DFT results

amorphous SiO2 with 4.1 OH/nm², tricarbonyl(trimethylenemethane)ruthenium adsorbed on a full inhibitor layer of tris(dimethylamino)(methyl)silane (bound by SiMe(NMe2)3 + H* → SiC5H15N2* + C2H7N; 1.4 per nm²), simulation cell cross-section 1.45 nm² by r2SCAN+rVV10 (remark: not checked against measurements; one patch of a glass that a learned potential made; the slab has a lower form) -> energy change on adsorption of the intact molecule (negative if bound) -0.64 eV
amorphous Al2O3 with 7.2 OH/nm², H2 adsorbed on a full inhibitor layer of chlorotrimethylsilane (bound by SiMe3Cl + H* → SiC3H9* + HCl; 2.7 per nm²), simulation cell cross-section 1.11 nm² by rev-vdW-DF2//r2SCAN+rVV10 (remark: r2SCAN+rVV10 missed its lab check on layers' densities and losses; one patch of a glass that a learned potential made; the slab has a lower form) -> energy change on adsorption of the intact molecule (negative if bound) -0.09 eV
amorphous Si3N4 with surface densities of 4.3 NH2 and 4.3 NH per nm², MoCl5 adsorbed on a full inhibitor layer of trichloro(propyl)silane (bound by Si(nPr)Cl3 + H* → SiC3H7Cl2* + HCl; 2.6 per nm²), less one molecule per cell,, simulation cell cross-section 1.16 nm² by HSE06-D3(BJ)//r2SCAN+rVV10 (remark: not checked against measurements; one patch of a glass that a learned potential made; the slab has a lower form) -> energy change on adsorption of the intact molecule (negative if bound) -0.99 eV
Ru(0001) (clean surface), (1-ethyl-1,4-cyclohexadiene)(ethylbenzene)ruthenium adsorbed on a full inhibitor layer of butanal (bound by butanal → C4H7O* + ½ H2; 3.8 per nm²), simulation cell cross-section 1.57 nm² by r2SCAN+rVV10 (remark: not checked against measurements) -> energy change on adsorption of the intact molecule (negative if bound) -0.91 eV
amorphous HfO2 with 6.7 OH per nm², tricarbonyl(trimethylenemethane)ruthenium adsorbed on a full inhibitor layer of acetylacetone (enol) (bound by Hacac + OH* → C5H7O2* + H2O; 3.3 per nm²), 1.19 nm² cell by ωB97M-V//r2SCAN+rVV10 (remark: not checked against measurements; one patch of a glass that a learned potential made) -> energy change on adsorption of the intact molecule (negative if bound) -0.61 eV
W(110) (clean surface), NH3 adsorbed on a full inhibitor layer of acetic acid (bound by AcOH → C2H3O2* + ½ H2; 7.4 per nm²), simulation cell cross-section 1.48 nm² by optB88-vdW//r2SCAN+rVV10 (remark: r2SCAN+rVV10 missed its lab check on layers' densities and losses) -> energy change on adsorption of the intact molecule (negative if bound) -0.21 eV
bare TiN(100), bis(ethylcyclopentadienyl)ruthenium adsorbed on a full inhibitor layer of pivalic acid (bound by tBuCOOH → C5H9O2* + ½ H2; 3.9 per nm²), less one molecule per cell,, 1.78 nm² cell by rev-vdW-DF2//r2SCAN+rVV10 (remark: not checked against measurements; its electronic state is in doubt) -> energy change on adsorption of the intact molecule (negative if bound) -0.52 eV
Mo(110) (clean surface), octylphosphonic acid adsorbed, simulation cell cross-section 1.54 nm² by RPBE//r2SCAN+rVV10 (remark: not checked against measurements; crowded by its periodic images) -> energy change on adsorption of the intact molecule (negative if bound) 0.06 eV
Cu(111) (clean surface), tetrakis(ethylmethylamido)hafnium adsorbed on a full inhibitor layer of butylphosphonic acid (bound by BuPO3H2 → PC4H10O3* + ½ H2; 5.4 per nm²), less one molecule per cell,, simulation cell cross-section 1.48 nm² by r2SCAN+rVV10 (remark: not checked against measurements; the reference layer relaxed to a lower form) -> energy change on adsorption of the intact molecule (negative if bound) -0.63 eV
amorphous Ta2O5 with 4.7 OH per nm², HfCl4 adsorbed on a full inhibitor layer of (dimethylamino)trimethylsilane (bound by SiMe3(NMe2) + H* → SiC3H9* + C2H7N; 3.9 per nm²), 1.27 nm² cell by HSE06-D3(BJ)//r2SCAN+rVV10 (remark: not checked against measurements; one patch of a glass that a learned potential made; the slab has a lower form) -> energy change on adsorption of the intact molecule (negative if bound) -0.57 eV